Simulation summary

r2SCAN ΔSCF on r2SCAN+rVV10 geometries gives a surface F atom (bonded to Al of the adsorbate; level with the adsorbate-free surface's top heavy atom) beside reacted AlMe2Cl (turned into C2H6AlClF (with F from the slab, on Si)) on F-capped Si(111) with F bonded 1:1 to the top-layer Si atoms (surface concentration Γ = 0.87 nm⁻²) (remark: its lab check passed, but had no case like this; an idealized termination; other products may be lower) a F 1s binding energy (referenced to the vacuum level of the adsorbate-free surface, calibrated to one measured line) of 690.82 eV.

rev-vdW-DF2 gives a PtSSe (S-Pt-Se from the bottom) on SnS₂ bilayer sliding from AbC AbC to AbC BcA stacking (anion positions in capital letters, lowest plane first, strained to remove the lattice mismatch) (remark: not checked against measurements) an in-plane lattice parameter a of 3.651 Å, a change in the vacuum-to-vacuum electric potential difference, top minus bottom of 111.6 mV and a switchable vertical polarization in 2D (half the absolute difference in areal dipole density between the two states) of 0.494 pC/m.

BEEF-vdW on rescaled rev-vdW-DF2 geometries predicts that an atomic F overlayer on RuAl(100) with Al termination (F at a coverage of 5.6 × 10¹⁸ atoms m⁻²) (remark: the same calculation in rev-vdW-DF2 missed its lab check on pure metals; has an imaginary mode, so a lower structure may lie near) has a layer adsorption energy per F atom, referenced to HF(g) minus ½ H₂(g), exothermic negative of -1.95 eV.

PBE0-D3(BJ)//ωB97X-D3(BJ) predicts that the reactant complex of the gas-phase abstraction Ru(CH3)Cp(CO)2 + CH3 → Ru(CH2)Cp(CO)2 + CH4 (multiplicity = 2) (remark: not checked against measurements) has a ΔH_298 with respect to the isolated reactants of -2.3 kJ mol⁻¹.

LAK on r2SCAN geometries predicts that an O atom (bonded to 2 In and 2 Zn; 3.66 Å from the defect) at an O vacancy holding two H (charge 0; as one H on metal and a hydroxyl; the missing O was bonded to 2 In and 1 Ga; nearest metals Ga at 1.9 Å, In at 2.3 Å, In at 2.5 Å, Zn at 3.2 Å and Zn at 3.8 Å) in amorphous mixed oxide of indium, gallium and zinc in the atomic proportions 5:1:6 (remark: such values missed their lab check; a learned potential made the glass; it may ionize in a larger cell) has a C_Q (e²qQ/h) of ¹⁷O of -2.27 MHz.

LAK with a full core hole on r2SCAN geometries predicts that an O atom (neighbours Zn at 2.04 Å (which has 4 O), Zn at 2.08 Å (4 O), In at 2.19 Å (4 O), In at 2.20 Å (6 O); 2.49 Å from the defect) at an O vacancy (charge +2; the missing O was bonded to 4 In; nearest metals In at 2.4 Å, In at 2.4 Å, In at 2.5 Å, In at 2.7 Å and Zn at 3.0 Å) in a-InZnO (In:Zn = 1:2) (broadened by 1 eV, energy scale aligned to the experimental peak of ZnO) (remark: not checked against measurements; a learned potential made the glass; the structure isn't a minimum in HSE06) has an oxygen K-edge photoabsorption cross section at peak 1 of 2 of 1.06 Mb and a peak absorption cross section at the oxygen K edge (2nd peak out of 2) of 0.61 Mb.

PBEsol gives randomly placed F atoms on N sites in Ta2N in P-3m1 (3.0 per 100 lattice sites, or 9% of the N sites) (remark: many defects may have changed form on relaxing) a N(EF) of 0.43 states/(eV atom).

HSE06 predicts that a Mn-for-Al substitution (Mn(Al)) in alpha-aluminium trifluoride (remark: this charge state isn't settled) has a r_min(Mn–F), charge state q = +1 of 1.79 Å, a Δr(Mn) from the lattice site, q = +1 of 0.00 Å, a r_min(Mn–F), charge state q = 0 of 1.84 Å, a Δr(Mn) from the lattice site, q = 0 of 0.00 Å, a r_min(Mn–F), charge state q = -1 of 2.03 Å and a Δr(Mn) from the lattice site, q = -1 of 0.00 Å.

HISS predicts that S on N's site next to interstitial H in wurtzite GaN in P63mc (net spin 1 μB at charge +1 and 0 μB at charge 0, in a metastable form at charge +1) (remark: one charge is never the lowest (negative U); the pair isn't bound at some charges) has an offset ΔQ of the potential energy curve minima for charge states +1 and 0 of 1.95 amu^½ Å and a peak atomic displacement for the +1/0 charge-state pair of 0.25 Å.

DD-PBE0 on HSE06 geometries predicts that a Nb-for-Hf substitution (Nb(Hf)) in m-hafnium(IV) oxide (charge 0, spin 1/2, about C1 symmetry, nucleus: Hf with 7 O at 2.05 to 2.25 Å, 3.45 Å from the atom with the most spin) has a net spin within the atom's Voronoi cell of 0.004 electrons.

r2SCAN+rVV10 predicts that the band of the Hf-O stretch of OH bonded to Ge and Hf (mixed with the antisymmetric Hf-Cl stretch of Cl bonded to Hf; one mode per cell) at the reacting site after the step O-H* + HfCl4 → O-HfCl3* + HCl on dimerized Ge(100)-(2×1) slab with one Ge–OH and one Ge–H bond per dimer (all Ge–OH on the same side of the row) (lateral cell size 1.3 nm²) (remark: not checked against measurements; the product may have lower forms) has an integrated IR absorption intensity per cell, polarised along the surface normal of 3.4 km/mol.

HSE06 ΔSCF on r2SCAN geometries predicts that an In atom (with a share of the trapped electrons; neighbours O at 2.18, 2.19 and 2.29 Å; H at 1.86 Å; nearest metal Ga at 2.76 Å; 1.4 Å from the defect) at an O vacancy with one H 2.5 Å away (charge -1; as H on metal; the missing O was bonded to 2 In and 1 Ga; the metals nearest to the vacant site are In at 1.4 Å, Ga at 1.6 Å, In at 2.2 Å, In at 3.2 Å and In at 3.5 Å) in amorphous mixed oxide of indium, gallium and zinc in the atomic proportions 10:1:1 (remark: not checked against measurements; a learned potential made the glass; metals trap two of the electrons, and in HSE06 such forms are almost never as stable as charge +1; without the cell's charged background, about 0.2 eV higher per unit of positive charge) has an In 3d core-level binding energy shift relative to the In average in the defect-free film of 0.08 eV.

r2SCAN+rVV10 on rev-vdW-DF2 geometries predicts that an ordered monolayer of the thiol C6HF5S (R-SH → RS* + ½ H2, R = pentafluorophenyl) on unmodified aluminum (111) (packing density 4.15 molecules/nm², 2 per supercell) (remark: not checked against measurements) has a bare-substrate work function of 4.15 eV.

HSE06 predicts that a La–Zr defect pair (La(Al)–Zr(Al)) in corundum (aluminum(III) oxide) (charge 0, spin 1/2, about C3 symmetry, nucleus: O with 3 Al at 1.83 to 1.98 Å and 1 Zr at 2.08 Å, 2.08 Å from the atom with the most spin, mean of 3 alike) has a ¹⁷O hyperfine coupling (Axx + Ayy + Azz)/3 of 0.43 MHz, an axial component of the ¹⁷O hyperfine tensor, (A∥ − A_iso)/2 of -2.71 MHz, a ¹⁷O quadrupolar coupling constant CQ of 2.69 MHz, a ηQ of 0.88, a net spin within the atom's Voronoi cell of 0.032 electrons and a p-orbital spin population in the atom's PAW sphere of 0.006 electrons.

HISS predicts that the Zr_Si defect near the orthorhombic Hf₀.₅Zr₀.₅O₂(100)/amorphous SiO₂ interface (1.5 Å into the amorphous SiO2 from interface 1, at a site bonded to 4 O, Fermi level at the VBM of orthorhombic Hf0.5Zr0.5O2, against hcp Zr and Si) (remark: one site in one model; a hybrid's energy for a metal is a doubtful reference; not checked against measurements) has an E_f (q = 0) of -1.09 eV, an E_f (q = -1) of 4.92 eV and an E_f (q = -2) of 11.60 eV.

r2SCAN predicts that a Zn atom (bonded to 4 O; to 3 O without the defect; 2.45 Å from the defect) at interstitial H (charge -1; as a hydroxyl; nearest metals Zn at 2.3 Å, Zn at 2.4 Å, Zn at 2.5 Å, Ga at 2.5 Å and Zn at 2.7 Å) in a-GaZnO (Ga:Zn = 1:5) (remark: not checked against measurements; a learned potential made the glass; metals trap two of the electrons, and in HSE06 such forms are almost never as stable as charge +1; includes a lasting rearrangement of the glass; without the cell's charged background, about 0.2 eV higher per unit of positive charge; with the core hole its sign may differ) has a Zn 1s binding energy shift in the initial-state approximation, relative to the Zn mean in the pristine film of 0.16 eV and a Zn 1s binding energy shift in the initial-state approximation, relative to the same atom without the defect of -0.48 eV.

r2SCAN on HSE06 geometries gives Hf on Y's site next to a vacancy of Y in cubic Y2O3 in Ia-3 (charge -1, spin 1/2, on the Y site with 6 O at a mean 2.28 Å and the Y site with 6 O at a mean 2.28 Å, about C1 symmetry, nucleus: Y with 6 O at 2.11 to 2.40 Å, 2.4 Å from the atom with the most spin) (remark: this charge is never the stable one) a net spin within the atom's Voronoi cell of -0.007 electrons.

BEEF-vdW on rescaled rev-vdW-DF2 geometries predicts that the Ru(101̄0) slab with a single Zr-for-Ru substitution at 4.6 Å depth (remark: the same calculation in rev-vdW-DF2 missed its lab check on pure metals) has an E_sub (Zr replacing Ru, solid Zr and Ru as references) of -0.48 eV.

rev-vdW-DF2 predicts that SiH3SiH2 adsorbed on Ru/Si-terminated CsCl-type RuSi(110) precovered with 6.2 CO per nm² (simulation cell of 0.97 nm² in the surface plane) has a net charge of the adsorbed species by Bader analysis of 0.14 e, an adsorption-induced work function change of -0.31 eV and a largest harmonic frequency of the adsorbed species of 2194 cm⁻¹.

harmonic transition-state theory on RPBE//rev-vdW-DF2 gives the reaction HfCpCl3* → Hf(cyclo[CCHCHCHCH])Cl3* + H* on Hf/N-terminated HfN(100) a log10 of the forward rate constant in s⁻¹ at 200 °C of 2.5, a log10 of the forward rate constant in s⁻¹ at 300 °C of 4.2, a log10 of the forward rate constant in s⁻¹ at 400 °C of 5.5, a log10 of the reverse rate coefficient in s⁻¹ per surface site at 300 °C, for unit coverages of the reacting species of -2.2 and a common logarithm of the reaction probability per molecule striking the surface from the gas at 300 °C of -2.8.

r2SCAN on HSE06 geometries gives a C–Sc defect pair (C(O)–Sc(Hf)) in ordered Hf₀.₅Zr₀.₅O₂ in Pc (polar orthorhombic phase, Hf and Zr in alternate (001) planes, charge +2, spin 1/2, on the O site with 1 Hf and 2 Zr at a mean 2.11 Å, about C1 symmetry, nucleus: Sc with 6 O at 2.04 to 2.17 Å and 1 C at 2.26 Å, part of the defect, 2.26 Å from the atom with the most spin) (remark: transition-metal guests' couplings missed their lab check) an isotropic ⁴⁵Sc hyperfine coupling constant A_iso of 19.1 MHz and a (A∥ − a_iso)/2 for the ⁴⁵Sc nucleus of 13.3 MHz.

r2SCAN-D4/SMD//B3LYP-D4 gives aq. H₂O₂ oxidation of Al(OH)₂(H₂O)-PH₂ (Al-P bond, AlP cluster model) (with 3 extra water molecules treated explicitly, 1 mol L⁻¹ etchant, oxidation via a multistep mechanism) (remark: this method missed its lab check; includes the metal's uptake of water; the metal may hold too few waters) a free energy of the pre-reaction complex with respect to the isolated reactants at 25 °C of -20.6 kJ mol⁻¹, a free energy of activation for step 1 (hydrogen transfer) relative to the separate reactants at 25 °C of 14.3 kJ mol⁻¹, a relative Gibbs free energy of INT1 vs. separated reactants (bond intact, no new non-water group on the metal, 25 °C) of -31.8 kJ mol⁻¹, a free energy of the second transition state (formation of the Al–O bond) relative to the isolated reactants at 25 °C of -25.8 kJ mol⁻¹, a second-intermediate free energy referenced to the free reactants (bond not yet broken, entering group other than water bonded to the metal, 25 °C) of -42.6 kJ mol⁻¹ and a Gibbs energy ΔG of transition state 3 (involving 2 hydrogen transfers) at 25 °C referenced to the reactants at infinite separation of -37.0 kJ mol⁻¹.

r2SCAN gives a Ga atom (bonded to 4 O; 3.83 Å from the defect) at an O vacancy holding one H (charge +1; as H on metal; the missing O was bonded to 2 In and 1 Ga; nearest metals Ga at 1.7 Å, In at 2.2 Å, In at 2.3 Å, Ga at 3.0 Å and Zn at 3.1 Å) in InGaZnO₄ in a low-density amorphous state at 4.75 g/cm³ (remark: such values missed their lab check; a learned potential made the glass) a ⁷¹Ga C_Q of 13.6 MHz and an asymmetry parameter η of the electric field gradient tensor of 0.47.

harmonic transition-state theory on rev-vdW-DF2 gives the reaction CH2C* → CHC* + H* on Al/Cu-terminated θ-CuAl2(101) (remark: this method missed its lab check on barriers; the surface itself rearranges) a log10 of the forward rate constant in s⁻¹ at 200 °C of 2.7, a log10 of the forward rate constant in s⁻¹ at 300 °C of 4.5 and a log10 of the forward rate constant in s⁻¹ at 400 °C of 5.8.

PBEsol gives the band of the Hf-Cl stretch of Cl bonded to Hf (2 modes per cell) at the reacting site after the step O-H* + HfCl4 → O-HfCl3* + HCl on hydroxylated monoclinic ZrO2(001), with 7.5 bridging OH per nm² (1.1 nm² cell) (remark: such values missed their lab check in r2SCAN+rVV10; the product may have lower forms; less sure, as it couples to atoms that were held) an ω_harm (intensity-weighted mean) of 321 cm⁻¹.

TASK gives substitutional Al on an Ga site near the amorphous HfO₂/amorphous InGaZnO₄ interface (distance from interface 1 into the amorphous InGaZnO₄: 2.9 Å) (remark: one site in one model; a metastable level in HSE06; the glass itself may hold the carrier; the same calculation in HSE06 missed its lab check) a +1/0 trap level above the valence band edge of amorphous InGaZnO₄ of 0.30 eV.

ωB97M-V/C-PCM//B3LYP-D4 predicts that the solution-phase process Si(OH)₂(CH₃)(OSi(OH)₃) + H₂O₂ → Si(OH)₂(CH₃)(OOH) + Si(OH)₄ (solvent: water) (undissociated species, c = 1 mol/L, pure H2O as implicit solvent only) (remark: checked against only a few measurements) has a reaction free energy at 25 °C of 27.1 kJ mol⁻¹.

PBEsol on HSE06 geometries predicts that a Mg–N defect pair (Mg(In)–N(O)) in bixbyite diindium trioxide in Ia3̄ (charge +1, spin 1/2, on the In site with 6 O at a mean 2.19 Å, about C1 symmetry, nucleus: In with 5 O at 2.16 to 2.20 Å and 1 N at 2.27 Å, 2.27 Å from the atom with the most spin) (remark: the isotropic part lacks core polarization) has an A_iso(¹¹⁵In) of -112 MHz and a ¹¹⁵In dipolar hyperfine coupling T (A∥ = A_iso + 2T) of 3.84 MHz.

r2SCAN predicts that N on C's site in C in Fd-3m (net spin 1 μB at charge 0 and 0 μB at charge -1) has an offset ΔQ of the potential energy curve minima for charge states 0 and -1 of 0.53 amu^½ Å and a peak atomic displacement for the 0/-1 charge-state pair of 0.12 Å.

harmonic transition-state theory on optB88-vdW//rev-vdW-DF2 predicts that the reaction Ir(EtCp)(chd)* → Ir(cyclo[C(CHCH3)CHCHCHCH])(chd)* + H* on Ir(211) precovered with 5.5 H per nm² (1.82 nm² cell, chd: 1,3-cyclohexadiene) (remark: the same calculation in rev-vdW-DF2 missed its lab check on clean surfaces' barriers; an adsorbate's ring lies on the surface, and has nearly left its metal; may be too fast, as any rise to the separated fragments isn't counted) has a log10 of the forward rate constant in s⁻¹ at 200 °C of 4.8, a log10 of the forward rate constant in s⁻¹ at 300 °C of 6.1 and a log10 of the forward rate constant in s⁻¹ at 400 °C of 7.1.

r2SCAN gives the 12 O atoms (those within 4 Å of the defect) at an O vacancy (charge 0; the missing O was bonded to 2 Ga and 1 Zn; nearest metals Zn at 1.6 Å, Ga at 1.7 Å, Ga at 1.7 Å, Ga at 3.2 Å and Ga at 3.7 Å) in a-GaZnO (Ga:Zn = 5:1) (remark: not checked against measurements; a learned potential made the glass) a mean initial-state O 1s core-level shift (CLS) in binding energy vs. the same atoms without the defect of 0.03 eV.

r2SCAN predicts that a Cu–S defect pair (Cu(Ga)–S(As)) in zinc-blende gallium monoarsenide (lowest-energy configuration for each charge state) has a lowest principal elastic dipole moment at charge 0 (positive sign: defect expands the lattice) of -8.4 eV, an intermediate eigenvalue of the elastic dipole tensor in charge state 0 (positive for lattice expansion) of -2.7 eV and an elastic dipole tensor, max. principal value (q = 0, > 0 for expansion) of -2.5 eV.